## interstitial O atom in the subsurface layers of the Si/Ti-terminated TiSi(210) slab, axes b < c < a, the most weakly bound atom of an adsorbed layer of 5.1 O atoms/nm² (5 per cell), with the others left on the surface, most stable site up to 2.15 Å deep
BEEF-vdW on rescaled rev-vdW-DF2 geometries results
remark: the same calculation in rev-vdW-DF2 missed its lab check on pure metals
energy relative to the O adatom: 1.38 eV

## interstitial O atom just below the stepped (211) surface of iridium, O adlayer at 15.1 at./nm² (11 at./cell), most weakly held atom buried at its energetically preferred site no more than 2.15 Å down, rest of the layer still on the surface
rev-vdW-DF2 results
remark: this method missed its lab check on pure metals
energy relative to the O adatom: 0.01 eV

## subsurface interstitial O under the Si-terminated MnP-type RhSi(011) surface, axes b < a < c, the most weakly bound atom of an adsorbed layer of 10.1 O atoms/nm² (8 per cell), with the others left on the surface, most stable site up to 2.15 Å deep
rev-vdW-DF2 results
remark: this method missed its lab check on pure metals; the layer reconstructs the surface, and other reconstructions may be lower; a whole plane shifted sideways, so it may depend on the slab's size; metastable, as a structure with a displaced host atom lies lower; reference state: metastable, as a structure with a displaced host atom lies over 1 eV lower
energy relative to the O adatom: 0.54 eV

## oxygen interstitial in the subsurface region of Pt(111), O adlayer at 4.2 at./nm² (2 at./cell), most weakly held atom buried at its energetically preferred site no more than 2.15 Å down, rest of the layer still on the surface
rev-vdW-DF2 results
remark: this method missed its lab check on pure metals
energy relative to the O adatom: 1.39 eV